Simulation summary

CsCl-type AlIr (110), 14.8 Å thick by DFT-PBE (remark: doubtful: it includes the strain energy of another functional's geometry) -> surface energy per unit area 1.86 J/m2
AlCuNi (010) (Cm), 8.2 Å thick by MACE-MPA-0 (machine-learned potential) -> surface energy per unit area 1.73 J/m2
Al3As2P (100) (I-4m2), 5.9 Å thick by PET-OMat-S (machine-learned potential) -> surface energy per unit area 0.80 J/m2
zinc-blende HgSe (110) (F-43m), 8.7 Å thick by DFT-PBEsol -> surface energy per unit area 0.19 J/m2
FLuO (0001) (R-3m), 18.6 Å thick by DFT-r2SCAN -> surface energy per unit area 1.20 J/m2
NbP (I41md), (110) surface, 7.0 Å film by PET-OMAD-S (machine-learned potential) -> surface energy per unit area 2.39 J/m2
RbLi4La (P6/mmm), (11-20) surface, 7.8 Å film by DFT-PBEsol -> surface energy per unit area 0.29 J/m2
rock-salt ZnO (Fm-3m), (110) surface, 10.7 Å film by MACE-MPA-0+D3(BJ) (machine-learned potential) -> surface energy per unit area 1.84 J/m2
SiVZr (100) (P4/nmm), 11.1 Å thick by AM05 (remark: doubtful: it includes the strain energy of another functional's geometry) -> surface energy per unit area 2.67 J/m2
B2 MnRh (110), 12.7 Å thick by DFT-PBEsol -> surface energy per unit area 2.28 J/m2
Si2TaTi (010) (P-6m2), 8.7 Å thick by PET-OMAD-S (machine-learned potential) -> surface energy per unit area 1.94 J/m2
AgLi (10-10) (R-3m), 5.9 Å thick by PET-OMAD-S (machine-learned potential) -> surface energy per unit area 0.86 J/m2